Compound	System	Method	Remark	Result
formation of SiH3SiH2SiH2* and an adsorbed hydrogen atom from Si3H8* on silicon-terminated C49-type TiSi2(021) (Miller indices for a < c < b)	-	harmonic transition-state theory on r2SCAN+rVV10//rev-vdW-DF2	the same calculation in rev-vdW-DF2 missed its lab check on barriers; the barrier may be too low, as DFT didn't follow the whole path	log10 of the site-normalized backward rate constant in s⁻¹ at unit coverages, 300 °C 4.7; log10 of the reaction probability per gas-surface collision at 300 °C 0.0
reaction MoCp(NO)* → Mo(Cp)* + NO* on Mo(111)	-	harmonic transition-state theory on rev-vdW-DF2	this method missed its lab check on barriers; only an estimate, as no saddle converged; a reactant or product has no intact minimum	log10 of the site-normalized backward rate constant in s⁻¹ at unit coverages, 300 °C 4.2
*SiClI3 → *SiClI2 + *I on t-MoSi2(112) (tetragonal phase, Si-terminated)	-	harmonic transition-state theory on optB88-vdW//rev-vdW-DF2	the same calculation in rev-vdW-DF2 missed its lab check on barriers; the saddle is mainly another motion than the bond's breaking; further bonds break past the saddle	log10 of the site-normalized backward rate constant in s⁻¹ at unit coverages, 300 °C 9.5; log10 of the reaction probability per gas-surface collision at 300 °C 0.0
breakup of surface-bound Ru(PF3) into surface-bound Ru and PF3 fragments on (0001)-oriented ruthenium predosed with phosphorus to a surface density of 5.9 atoms/nm²	cell cross-section 1.02 nm^2	harmonic transition-state theory on optB88-vdW//rev-vdW-DF2	the same calculation in rev-vdW-DF2 missed its lab check on clean surfaces' barriers; the surface itself rearranges; an adsorbed state may be short-lived; the barrier may be too low, as DFT didn't follow the whole path	log10 of the site-normalized backward rate constant in s⁻¹ at unit coverages, 300 °C 4.9
O* + HCl* → Cl* + OH* on Rh(211)	-	harmonic transition-state theory on rev-vdW-DF2	this method missed its lab check on barriers; a reactant or product has no intact minimum	log10 of the site-normalized backward rate constant in s⁻¹ at unit coverages, 300 °C -2.8
CH3NCH2* → CH2NCH2* + H* on the Mo/N-terminated β-Mo2N(001) surface	-	harmonic transition-state theory on rev-vdW-DF2	this method missed its lab check on barriers; the program warned about an electronic state	log10 of the site-normalized backward rate constant in s⁻¹ at unit coverages, 300 °C 5.8
AlH(CH3)2* + TiBr4* ⟶ AlH(CH3)2Br* + TiBr3* step at the Al-terminated γ-TiAl (110) slab	-	harmonic transition-state theory on r2SCAN+rVV10//rev-vdW-DF2	the same calculation in rev-vdW-DF2 missed its lab check on barriers; a bond is so stretched that an adsorbate may be little more than its pieces; the energy of spin polarization is rev-vdW-DF2's; the barrier may be too low, as DFT didn't follow the whole path; the slab's lower magnetic state isn't used	log10 of the site-normalized backward rate constant in s⁻¹ at unit coverages, 300 °C 0.6
the reaction SiBr4* → SiBr3* + Br* on Si-terminated NbSi2(10-12)	-	harmonic transition-state theory on RPBE//rev-vdW-DF2	-	log10 of the site-normalized backward rate constant in s⁻¹ at unit coverages, 300 °C -0.9; log10 of the reaction probability per gas-surface collision at 300 °C -11.5
the reaction WO2Cl* → WO2* + Cl* on Si-terminated tetragonal WSi2(112)	-	harmonic transition-state theory on r2SCAN+rVV10//rev-vdW-DF2	the same calculation in rev-vdW-DF2 missed its lab check on barriers; the surface itself rearranges; the saddle has no imaginary mode on a rigid slab	log10 of the site-normalized backward rate constant in s⁻¹ at unit coverages, 300 °C 7.6
bond-breaking step that turns adsorbed SiFI2 into adsorbed SiFI plus iodine adatom on Ni/Si-terminated NiSi(111)	-	harmonic transition-state theory on r2SCAN+rVV10//rev-vdW-DF2	the same calculation in rev-vdW-DF2 missed its lab check on barriers; the surface itself rearranges; an adsorbate has partly split	log10 of the site-normalized backward rate constant in s⁻¹ at unit coverages, 300 °C 3.4
surface reaction Ta(CH3)3Cl2* + Al(CH3)3* ⟶ Al(CH3)3Cl* + Ta(CH3)3Cl* on the Al-terminated Al3Ta(110) slab	-	harmonic transition-state theory on optB88-vdW//rev-vdW-DF2	the same calculation in rev-vdW-DF2 missed its lab check on barriers; DFT didn't follow the whole path	log10 of the site-normalized backward rate constant in s⁻¹ at unit coverages, 300 °C -2.5
SiBr2I(ads) → SiBr2(ads) + I(ads) on Si-terminated TaSi2(10-12)	-	harmonic transition-state theory on optB88-vdW//rev-vdW-DF2	the same calculation in rev-vdW-DF2 missed its lab check on barriers; the surface itself rearranges	log10 of the site-normalized backward rate constant in s⁻¹ at unit coverages, 300 °C 8.7